DFT results

Task: estimate the r²SCAN result for ScPd2In2 [No. 164].
Answer: formation energy -0.7 eV per atom

Q: What does r²SCAN give for the Zr4IrGa(1 0 0) surface [No. 97] (16.5-Å-thick slab)?
A: The mean distance to the nearest neighbour is 2.740 Å, the distance between the film's outermost nuclei is 14.87 Å and the shortest distance between two atoms is 2.582 Å.

Q: What does r²SCAN give for the neutral N vacancy (site 3 of 4) in ordered Sc0.875Ga0.125N [No. 12] (32-site supercell, all Δμ = 0 relative to the elemental phases)?
A: The formation energy is 4.1 eV.

Q: What does HSE give for dicadmium stannate [No. 12]?
A: The calculated smallest direct gap is 1.984 eV.